Calculated properties

r2SCAN+SOC gives a (11-20)-oriented surface of Sc2SiSe (space group R-3m, #166) (7.6 Å slab) a density of electronic states g(E) within roughly 0.2 eV on either side of the Fermi level of 0.306 states/eV per atom.

DFT (r2SCAN) predicts that the (110) surface of Ni2AgCuIn8 (space group P422) (13.9 Å film) has a density of electronic states g(E) within roughly 0.2 eV on either side of the Fermi level of 0.468 states/eV per atom.